{"formula": "monoclinic CaAg₂US₄", "sg": "Cm", "xc": "DFT (r2SCAN)", "U spin moment magnitude (with SOC) [μ_B]": 1.79, "net spin moment μS from a spin-orbit calculation [μB per formula unit]": 1.88}
{"formula": "monoclinic Mg₃PuZr₂N₆", "sg": "C2/m", "xc": "DFT (r2SCAN)", "Pu spin moment magnitude (with SOC) [μ_B]": 3.38, "net spin moment μS from a spin-orbit calculation [μB per formula unit]": 3.85}